Crystal	Method	Energy from the start [eV]
Si: silicon with 1 As and 2 C added, and 2 Si removed, structure 578a2c	PBEsol	-0.04
HfO2: polar orthorhombic HfO2 with 1 La, 1 O and 1 Ta added, and 2 Hf removed, in charge state −2, structure 781b51	PBEsol	-0.20
Al2O3: the α-Al2O3(0001) surface with 2 Cl and 2 H added, and 1 O removed, structure 364ae3	r²SCAN	-0.99
GaN: GaN with 1 C, 1 Mg and 1 H added, and 1 Ga and 2 N removed, structure 9ba605	r²SCAN	-1.86
MoS2: monolayer MoS2 with 2 C and 1 O added, and 2 S removed, structure da9a54	PBEsol	0.59
SiO2: α-quartz with 1 F, 1 N and 3 H added, in charge state −1, structure 539f37	PBEsol	-0.93
TiN: the TiN(001) surface with 1 Cl, 1 O and 1 Ti added, structure e02017	r²SCAN	-1.43